clean Pt(111), one impact of a neutral 14.3 eV Xe atom, at peak projectile force in an impact at 45° to the surface normal on a slab at 0 K, incoming line at perpendicular distances of 1.34 and 1.03 Å from two uppermost Pt atoms
functional: r2SCAN meta-GGA
remark: not checked against measurements; one trajectory, not a mean
potential energy U, with U = 0 for the slab at rest and the projectile infinitely far away: 5.88 eV

chlorinated monoclinic HfO2(-111), with 2.3 terminal Cl and 6.9 bridging Cl per nm², one impact of a neutral 25 eV Ar atom, incident along the normal, aimed at a point 0.1 Å from the highest Hf atom, on a line that passes 0.10 Å from Hf at the top and 1.27 Å from O 1.5 Å below the top, slab at 0 K, at the moment of the greatest force on the projectile
functional: r2SCAN+rVV10 on r2SCAN geometries
remark: not checked against measurements; one trajectory, not a mean
potential energy U, with U = 0 for the slab at rest and the projectile infinitely far away: 18.19 eV

Br-passivated 2×1 Si(100) surface with each dimer atom capped by a single Br, one impact of a neutral 5 eV H atom, incident along the normal, aimed at a point 0.1 Å from the highest Si atom, on a line that passes 0.77 Å from Br 2.1 Å above the top and 0.10 Å from Si at the top, slab at 0 K, at the moment of the greatest force on the projectile
functional: RPBE on r2SCAN geometries
remark: not checked against measurements; one trajectory, not a mean
potential energy U, with U = 0 for the slab at rest and the projectile infinitely far away: 4.13 eV

bare W(100), one impact of a neutral 8 eV He atom, incident along the normal, on a line that passes 1.81 Å from W at the top and 1.89 Å from W at the top, slab at 0 K, at the moment of the greatest force on the projectile
functional: RPBE on r2SCAN geometries
remark: not checked against measurements; one trajectory, not a mean
potential energy U, with U = 0 for the slab at rest and the projectile infinitely far away: 7.86 eV